crystal & system & theory & remark & top-interface electron Schottky barrier shift with respect to the unmodified interface [eV] \\
\hline
short-circuited TiN(111)/Al$_{0.67}$Sc$_{0.33}$N(0001)/TiN(111) capacitor with a wurtzite film and Ti-terminated electrodes & 8 cation planes thick, ordered alloy with zigzag chains of the rarer cation, rock-salt TiN strained to fit the film, single domain, with Al in place of the metal of the electrode's first plane at its top interface, polarized toward the top interface & RPBE on r2SCAN+rVV10 geometries & not checked against measurements; the electrode is strained by up to 5.6% & -0.17 \\